Computed values

Hf₂PtS₂Se₄ [Cm], uniaxial [001] strain of -2%
functional: rev-vdW-DF2
strain energy Es: 0.659 meV per atom
uniaxial stress (+ tensile, − compressive): -0.416 GPa

NbO [Pm-3m], uniaxial [111] strain of +1.5%
functional: SCAN
average DOS within approximately ±0.2 eV of the Fermi level: 0.335 states/eV per atom

C50H56F4N4O2 [P-1]
functional: rVV10
conduction-band effective mass: 1.80 m₀

RbHgBr₃ [Pm-3m]
functional: LDA (VWN)
average DOS within approximately ±0.2 eV of the Fermi level: 0.188 states/eV per atom

SrAg₂Se₂ [C2/c]
functional: PBEsol
remark: doubtful: it relaxed to a cell whose proportions differ from the given one's by over 8%
E_form: -0.81 eV/atom

OsTeSe [P2/m]
functional: PET-OMat-S (machine-learned potential)
Voigt–Reuss–Hill shear modulus: 70.32 GPa
Hill-averaged Young's modulus: 177.8 GPa
ν_VRH: 0.265
aggregate compressional wave velocity VP: 4.637 km s⁻¹
transverse elastic wave velocity in the polycrystal: 2.624 km s⁻¹
Debye temperature from elastic wave velocities: 312.4 K

Sr₂PtAuZn₁₂ [I4/mmm]
functional: PBEsol
compression modulus: 69 GPa

spinel Mg₂GeO₄, pressurized to 2.5 GPa
functional: r2SCAN
remark: doubtful
directionally averaged hole effective mass (harmonic mean): 0.952 m₀

Cs3AlF6 [I4/m]
functional: rSCAN
remark: doubtful: it includes the strain energy of another functional's geometry
E_form: -3.42 eV/atom

C₃Ge₁₂Si [R3m]
functional: PET-MAD-S 1.6 (machine-learned potential)
E_form: 0.44 eV/atom

Mn₃Fe₃Co₂Pt₂ [P4mm]
functional: PET-OMat-S (machine-learned potential)
E_form: -0.08 eV/atom

Ti₄Mo₃ [Cm], +2% (010) biaxial strain
functional: PET-MAD-S 1.6 (machine-learned potential)
strain energy Es: 9.495 meV per atom
average of the two in-plane principal stresses (tension taken as positive): 4.638 GPa